DFT results

1. Ti5CuSb3 (P63/mcm): r2SCAN lattice constant a 8.145 Å, lattice constant c 5.477 Å [experiment: a = 8.02, c = 5.515 Å (Hf5Sn3Cu type)]
2. RuWO5 (Amm2): PBEsol bulk modulus 219 GPa
3. (10-10) Cu2Si surface (P-62m), film 15.9 angstroms in thickness: HISS work function 4.77 eV
4. La3Rh2CuIn3 (P31m), neutral In on the La site, 27-atom simulation cell: HSE06 density of states within about 0.4 eV of the Fermi level 0.489 states/eV per atom
5. (100) LaRu2GeP surface (I4mm), film 4.1 angstroms in thickness: SG4 work function 4.02 eV
6. rock salt MgO, Ni incorporated on the Mg sublattice, 1 out of 27: r2SCAN substitution energy 3.57 eV
7. (010) Ca3Ag2Ge4 surface (C2/m), film 4.4 angstroms in thickness: PBEsol mean distance to the nearest neighbour 2.686 Å, distance between the film's outermost nuclei 2.493 Å, shortest distance between two atoms 2.480 Å
8. SrY4Se5 (C2/m), (110) surface, 7.7 Å film: HSE06 calculated band gap 0.00 eV
9. InGaAl4Sb6 (Pm), Pb incorporated on the In sublattice, 1 out of 4: HSE06 calculated widest gap near the Fermi level 0.769 eV, calculated gap between filled and empty levels 0.000 eV
10. CrSeBr (P3m1), isolated sheet, 1L nanosheet: HSEsol net moment 1.00 μB per atom
11. (100) Ni2InSn2 surface (Pmmn), film 8.8 angstroms in thickness: HSE06 calculated band gap 0.00 eV
12. In3Cu2Co2Sb3 (P3m1), (11-20) surface, 4.1 Å film: PBEsol mean distance to the nearest neighbour 2.502 Å, distance between the film's outermost nuclei 3.591 Å, shortest distance between two atoms 2.437 Å
13. KLa2MnO5 (Immm): r2SCAN net moment 0.44 μB per atom
14. (11-20) Be6NiZn surface (R-3m), film 3.7 angstroms in thickness: r2SCAN+rVV10 surface energy 1.91 J/m²
15. Y2Co12P7 (P-6), S incorporated on the P sublattice (site 1 of 3), 1 out of 14: r2SCAN substitution energy 0.86 eV
16. La2Ni4AlP3 (P-4m2), Hg incorporated on the Al sublattice, 1 out of 4: HSE06 density of states within about 0.4 eV of the Fermi level 0.367 states/eV per atom